{"compound": "F6MnScTl", "space_group": "P312", "method": "r2SCAN+U", "convex hull distance ΔE_hull [meV atom⁻¹]": 46, "ρ_calc [g/cm^3]": 4.35, "formation enthalpy with spin-orbit coupling [eV/atom]": -3.270}
{"compound": "Ba6AgZn2", "space_group": "Immm", "method": "DFT-r2SCAN", "total magnetic moment per atom [μB per atom]": 0.0}
{"compound": "IrMg3O6", "space_group": "R-3", "method": "DFT-HSE06", "computed energy band gap [eV]": 1.9}
{"compound": "FeP2Zr2", "space_group": "C2/m", "method": "DFT-r2SCAN", "ΔEf [eV/atom]": -1.2}